Computed values

## MnAsSe4, neutral selenium-on-arsenic antisite defect in a sheet, relative to the pure elements, supercell of 36 atoms
PET-OMat-S (machine-learned potential) results
energy of formation: 0.60 eV

## SrAu3Ag2 (No. 191), neutral vacancy on the gold sublattice, relative to the pure elements, supercell of 36 atoms
HSE06 hybrid DFT results
remark: doubtful: it includes the strain energy of another functional's geometry
energy of formation: 0.96 eV

## CaAgF4 (No. 15), neutral vacancy on the silver sublattice, relative to the pure elements, supercell of 24 atoms
MS0 results
remark: doubtful: it includes the strain energy of another functional's geometry
energy of formation: 1.90 eV

## Mg3VRh4 (No. 123), neutral vacancy on the magnesium sublattice (8-fold site), relative to the pure elements, supercell of 32 atoms
r2SCAN+D3(BJ)-ATM results
remark: doubtful: it includes the strain energy of another functional's geometry
energy of formation: 3.56 eV

## Sr3Bi2S4Te2 (No. 166), neutral vacancy on the sulfur sublattice (next to 6 Sr), relative to the pure elements, supercell of 33 atoms
r2SCAN+D3(BJ)-ATM results
energy of formation: 5.50 eV

## Pt3SnSeS7 (Cm), neutral S vacancy (site 4 of 7), 24-atom cell, from the pure elements
r2SCAN+D3(BJ) results
energy of formation: 2.42 eV

## CdZn5SSe5 (No. 156), neutral vacancy on the selenium sublattice (site 5 of 5), relative to the pure elements, supercell of 36 atoms
PET-OMat-S (machine-learned potential) results
energy of formation: 3.21 eV

## MgNiO3 (R-3), neutral O vacancy, 40-atom cell, from the pure elements
DFT-LDA results
remark: doubtful: it includes the strain energy of another functional's geometry
energy of formation: 2.95 eV

## Hg7Se3Te4 (No. 8), neutral vacancy on the mercury sublattice (site 4 of 7), relative to the pure elements, supercell of 42 atoms
r2SCAN+SOC results
remark: doubtful: it includes the strain energy of another functional's geometry
energy of formation: 1.50 eV

## ordered AlP0.125As0.625Sb0.25 (No. 6), neutral arsenic-on-aluminum antisite defect (site 2 of 8), relative to the pure elements, supercell of 48 atoms
DFT (PBEsol) results
energy of formation: 2.15 eV

## Cs2AuAs (Cmcm), neutral Au vacancy, 32-atom cell, from the pure elements
HSE06 hybrid DFT results
remark: doubtful: it includes the strain energy of another functional's geometry
energy of formation: 1.86 eV

## Mg3Pd12Al (No. 123), neutral vacancy on the palladium sublattice (site 4 of 5), relative to the pure elements, supercell of 32 atoms
r2SCAN+SOC results
remark: doubtful: it includes the strain energy of another functional's geometry
energy of formation: 1.22 eV

## Sr2Ca2Zn3 (No. 166), neutral vacancy on the zinc sublattice (11-fold site), relative to the pure elements, supercell of 28 atoms
PET-OMAD-S (machine-learned potential) results
energy of formation: 0.63 eV

## CaH2O2-II, neutral vacancy on the hydrogen sublattice (site 2 of 2), relative to the pure elements, supercell of 40 atoms
HSE06 hybrid DFT results
energy of formation: 2.77 eV

## La2Pd4As3Te (No. 115), neutral arsenic-on-palladium antisite defect (site 3 of 3), relative to the pure elements, supercell of 30 atoms
vdW-DF3-opt1 results
remark: doubtful: it includes the strain energy of another functional's geometry
energy of formation: 1.47 eV

## BiGaSe3 (No. 2), neutral vacancy on the gallium sublattice, relative to the pure elements, supercell of 30 atoms
DFT (PBEsol) results
energy of formation: 2.92 eV

## KVS2O8 (No. 148), neutral sulfur self-interstitial, relative to the pure elements, supercell of 36 atoms
DFT (PBEsol) results
energy of formation: 2.98 eV

## Y2TaPd9 (No. 123), neutral yttrium-on-palladium antisite defect (site 4 of 4), relative to the pure elements, supercell of 24 atoms
HSE06 hybrid DFT results
remark: doubtful: it includes the strain energy of another functional's geometry
energy of formation: 2.43 eV

## Y2PdGa7 (P-4m2), neutral Ga vacancy (site 5 of 5), 30-atom cell, from the pure elements
DFT (PBEsol) results
remark: doubtful: a label or description may not fit the structure that was computed
energy of formation: -0.12 eV

## TiNbZn2 (No. 123), neutral interstitial hydrogen atom, relative to the pure elements, supercell of 32 atoms
r2SCAN meta-GGA results
energy of formation: -0.34 eV

## ordered W0.875Mo0.125 (No. 166), neutral vacancy on the molybdenum sublattice, supercell of 32 atoms, under molybdenum-rich conditions
PET-MAD-S 1.6 (machine-learned potential) results
energy of formation: 3.19 eV

## RbKPtTe2 (Imm2), neutral Pt vacancy, 40-atom cell, from the pure elements
DFT-LDA results
remark: doubtful: it includes the strain energy of another functional's geometry
energy of formation: 2.07 eV

## ordered TiTa0.25Nb0.75C2 (No. 12), neutral tantalum-on-titanium antisite defect (site 1 of 2), relative to the pure elements, supercell of 48 atoms
HSE06 hybrid DFT results
remark: doubtful: it includes the strain energy of another functional's geometry
energy of formation: 0.44 eV

## Ca2RuZn3 (R-3m), neutral Ca-on-Ru antisite, 24-atom cell, from the pure elements
SevenNet-0 (machine-learned potential) results
energy of formation: 0.61 eV

## TaNb12Sb3 (No. 47), neutral vacancy on the niobium sublattice (site 1 of 5), relative to the pure elements, supercell of 32 atoms
N12 results
remark: doubtful: it includes the strain energy of another functional's geometry
energy of formation: 3.80 eV

## TiTaO4 (No. 14), neutral tantalum-on-titanium antisite defect, relative to the pure elements, supercell of 36 atoms
HSE06 hybrid DFT results
remark: doubtful: it includes the strain energy of another functional's geometry
energy of formation: 2.95 eV

## Hf2CoAl8 (No. 123), neutral vacancy on the aluminum sublattice (site 1 of 3), relative to the pure elements, supercell of 33 atoms
DFT (PBEsol) results
energy of formation: 1.36 eV

## ordered GaTe0.125Se0.75S0.125 (No. 156), neutral vacancy on the selenium sublattice (site 5 of 6), relative to the pure elements, supercell of 48 atoms
SCAN+rVV10 results
remark: doubtful: it includes the strain energy of another functional's geometry
energy of formation: 3.07 eV

## Pd5Sn (Cmmm), neutral Pd vacancy (site 1 of 3), 36-atom cell, Pd-rich
MS-PBEl results
remark: doubtful: it includes the strain energy of another functional's geometry
energy of formation: 0.89 eV

## AgTl3Te2 (P21/c), neutral Te-on-Tl antisite (8-fold site), 24-atom cell, from the pure elements
PET-OMAD-S (machine-learned potential) results
energy of formation: 1.01 eV

## ordered BaGa1.5Al0.5 (No. 69), neutral vacancy on the barium sublattice (next to 2 Al and 10 Ga), relative to the pure elements, supercell of 24 atoms
r2SCAN meta-GGA results
energy of formation: 3.32 eV

## CaMgSc4O8 (No. 160), neutral vacancy on the oxygen sublattice (next to 1 Ca, 1 Mg and 2 Sc), relative to the pure elements, supercell of 28 atoms
HSE06 hybrid DFT results
energy of formation: 6.66 eV